AlAg [P4/mmm]
functional: PBE
remark: doubtful
mixing enthalpy (reference states: Al and Ag, both in space group Fm-3m): -8.958 meV per atom